First-principles data

Crystal, System, Theory, Remark, Lower-limit uptake-rate ratio of hydrogen-passivated germanium to SiO2 at 400 °C (log10 scale), Lower-limit uptake-rate ratio of hydrogen-passivated germanium to SiO2 at 500 °C (log10 scale), Lower-limit uptake-rate ratio of hydrogen-passivated germanium to SiO2 at 600 °C (log10 scale), Upper-bound log10 relative uptake rate on H-passivated Ge with respect to SiO2 at 400 °C, Upper-bound log10 relative uptake rate on H-passivated Ge with respect to SiO2 at 500 °C, Upper-bound log10 relative uptake rate on H-passivated Ge with respect to SiO2 at 600 °C
"Ge(100)-(2×1), with one H on each dimer atom versus amorphous SiO2 with 4.1 OH per nm²", "initial uptake of PCl3 with no inhibitor, precursor at 10 Pa", transition-state theory on HSE06-D3(BJ)//r2SCAN+rVV10 (no better than guessing on published processes), "r2SCAN+rVV10 missed its lab check on sticking probabilities; first steps on ideal surfaces, not a film's selectivity; one patch of a glass that a learned potential made; the limits are for a further step that takes 1 s or no time; the slab has a lower form; this approach missed its lab check on selectivity; uptake on H-terminated Ge may be too low", -7.2, -7.0, -7.6, 1.4, 1.2, 1.1